Simulation summary

HSEsol gives the (100) surface of SrCuNiP2 in I-4m2 (10.0 Å film) (remark: doubtful: it includes the strain energy of another functional's geometry) an E_surf of 1.18 J/m².

SevenNet-l3i5 (machine-learned potential) predicts that Hf4C2AsTe(11-20) in P-6m2, hexagonal (3.4 Å film) has an E_surf of 1.19 J/m².

DFT-PBEsol predicts that the (100) surface of Be4B in P4/nmm (6.7 Å film) has an E_surf of 2.21 J/m².

N12 gives Ta5Ti(100) in P2_1/m, monoclinic (10.7 Å film) (remark: doubtful: it includes the strain energy of another functional's geometry) an E_surf of 2.98 J/m².

DFT-PBEsol predicts that BiSc3S6(010) in P2_1/m, monoclinic (5.6 Å film) has an E_surf of 0.81 J/m².

r2SCAN+rVV10 predicts that Pd2BaP4(100) in I4/mmm, tetragonal (3.4 Å film) (remark: doubtful: it includes the strain energy of another functional's geometry) has an E_surf of 0.97 J/m².

DFT-PBEsol predicts that ordered Hf0.5Zr2.5In2(110) in P4/mmm, tetragonal (4.4 Å film) has an E_surf of 1.51 J/m².

DFT-PBEsol predicts that ZnCdBa2O2S2(11-20) in P3m1, trigonal (4.1 Å film) has an E_surf of 0.47 J/m².